{"compound": "Cu2CdSnS2Te2", "space_group": "C2", "method": "GGA-PBEsol", "formation energy [eV per atom]": -0.29}
{"compound": "Al3InS4Se2", "space_group": "Cm", "method": "r2SCAN+D4", "remark": "doubtful: it includes the strain energy of another functional's geometry", "formation energy [eV per atom]": -1.08}
{"compound": "AuGaS2", "space_group": "R-3m", "method": "DFT-LDA", "formation energy [eV per atom]": -0.47}
{"compound": "Au2Al2STeSe2", "space_group": "C2", "method": "HSE", "remark": "doubtful: it includes the strain energy of another functional's geometry", "formation energy [eV per atom]": -0.58}